DFT results

crystal & space group & method & conduction-band effective mass [mₑ] \\
\hline
rhombohedral CdZn$_3$S$_2$Se$_2$ & R3m, rhombohedral & rVV10 & 0.10 \\